BNbNi (P$\bar{6}$2m, No. 189), substitutional Hf on the Nb site, 1 in every 9 substituted by r2SCAN+SOC (remark: doubtful: it includes the strain energy of another functional's geometry) -> substitutional energy -0.24 eV
Cs2HgF4 (I4/mmm), (001) surface, 14.2 Å film by DFT-PBEsol -> electron affinity χ 2.88 eV
3R-molybdenum disulfide, substitutional Se on the Mo site, 1 in every 12 substituted by PET-OMat-S+D3(BJ) (machine-learned potential) -> substitutional energy 5.72 eV
CdSe$_3$Te$_2$Zn$_4$ (Imm2, No. 44), (010) facet, 6.3 Å thick film by DFT-r2SCAN -> ionization potential (IP) 5.25 eV
B$_4$Nb$_3$ (C2/m, No. 12), substitutional Ti on the Nb site (7-fold site), 1 in every 15 substituted by DFT-HSE06 -> substitutional energy -0.54 eV
MgPd14In (P4/mmm), neutral In-on-Pd antisite (site 4 of 5), 32-atom cell, from the pure elements by DFT (LDA) (remark: doubtful: it includes the strain energy of another functional's geometry) -> ΔE$_f$ -0.97 eV
Pb$_2$Se$_3$Sn$_2$Te (Amm2, No. 38) by r2SCAN+rVV10 -> harmonic mean of the directional hole effective masses 0.110 m0
Ni$_5$SiTi (P4/mmm, No. 123), neutral Si antisite on the Ti site, relative to the pure elements, supercell of 28 atoms by PET-OMat-S (machine-learned potential) -> ΔE$_f$ 0.33 eV
PbSSeSn (Cm, No. 8), neutral S antisite on the Sn site (site 1 of 2), relative to the pure elements, supercell of 36 atoms by DFT-HSE06 (remark: doubtful: it includes the strain energy of another functional's geometry) -> ΔE$_f$ 2.00 eV
Hf$_2$Ir$_3$Mg (P4/mmm, No. 123), (101) facet, 12.0 Å thick film by HSEsol -> calculated band-gap energy 0.00 eV
Br$_2$Li$_4$NNa (R$\bar{3}$m, No. 166), (11$\bar{2}$0) facet, 5.7 Å thick film by DFT-r2SCAN -> electron affinity χ 1.50 eV
HfLaRh$_2$ (P4/mmm, No. 123) by DFT-r2SCAN -> lattice parameter along the a axis 3.279 Å, c-axis length 7.370 Å